Mg32TeSe25S6 (space group P-6m2) by r2SCAN meta-GGA -> density 3.95 g cm⁻³, energy above the lowest-energy combination of other phases 39 meV per atom, atomisation energy per atom 3.61 eV per atom
NaCo3Se3 (space group P63/m) by r2SCAN meta-GGA -> modulus of rigidity 17 GPa, Young's modulus E 44 GPa
BaPdO3 (space group P63/mmc) by an optimally tuned hybrid (PBE-based, with a spin-orbit correction) -> calculated band gap indirectness (E_dir − Eg) from the optimally tuned hybrid 0.00 eV
Mg2Ni3Si (space group P4132) by r2SCAN meta-GGA -> average volume per atom 13.0 Å^3/atom
NbVO4 (space group Pbcn) by HSE06 hybrid DFT -> formation energy from the elements -2.76 eV per atom
Ni2BeSi2 (space group P-3m1) by r2SCAN meta-GGA -> average volume per atom 11.2 Å^3/atom
Cs2SiF6 (space group Fm-3m) by r2SCAN meta-GGA -> compression modulus 20 GPa
TaMnAl (space group Cmcm), (201) surface by r2SCAN meta-GGA -> surface formation energy 2.42 J/m2
GaAl3O6 (space group P21/m) by r2SCAN meta-GGA -> density 4.23 g cm⁻³, energy above the lowest-energy combination of other phases 26 meV per atom, atomisation energy per atom 6.04 eV per atom
Cs2CuSbSe4 (space group I-4) by HSE06 hybrid DFT -> calculated bandgap 1.51 eV
KNbN2 (space group Pna21), He interstitial defect (He_i) by r2SCAN meta-GGA -> binding energy of a single interstitial He atom -0.56 eV, excess volume of the cell with one added He atom over the pristine cell 5.2 Å^3, M_tot(host cell + one He atom) − M_tot(host cell) 0.00 μB
RuPt (space group R-3m) by the RPA on two polymorphs (on r2SCAN's orbitals) -> ΔE_RPA (this structure minus the other) 8 meV per atom
BaNb2O6 (space group P-3) by HSE06 hybrid DFT -> net magnetization 0.00 μB per atom
InO (space group I4/mmm), (101) surface by band alignment in G0W0 (on r2SCAN's bands) -> ionization energy (G0W0) 6.10 eV, EA (G0W0, most stable surface) 4.29 eV
Be5Al6Si5As16 (space group P-4), substitutional Ga impurity at the Si site (Ga_Si) by a hydrogen-like model (on r2SCAN's band mass) (remark: a hydrogen-like estimate) -> Ga acceptor level above the valence band maximum 0.08 eV, ionisation energy of the defect's deepest level with respect to the closer band edge 0.08 eV
Ti3SiC (space group Cmcm), (130) surface by r2SCAN meta-GGA (remark: on (130), with the saddle 0.40 eV below the gas) -> activation barrier Ea for dissociative adsorption of H2(g) calculated with the r2SCAN functional 0 eV